Computed values

compound & space group & system & functional & e²qQ/h (⁹¹Zr) [MHz] & net spin within the atom's Voronoi cell [electrons] \\
\hline
monoclinic ZrO2 & P21/c & C on O's site next to Si on Zr's site, charge +3, spin 1/2, on the O site with 3 Zr at a mean 2.09 Å, about C1 symmetry, nucleus: Zr with 7 O at 2.03 to 2.35 Å, 3.37 Å from the atom with the most spin & PBEsol on HSE06 geometries & -35.5 & 0.013 \\